Calculated properties

At the rVV10 level, triclinic AsP₃O₄F₄ [#1] shows an average distance between P and its 3 nearest neighbours of 1.654 Å. According to PBEsol, cubic Ca₂ZrMnO₆ [#225] (remark: not the ground state) has a calculated band gap Eg of 1.15 eV.